Simulation summary

VS (space group Cmcm) / r²SCAN+rVV10 / E_f: -1.33 eV/atom; vs expt.: VS (B8, P63/mmc): formation enthalpy = -188 kJ/mol (298 K)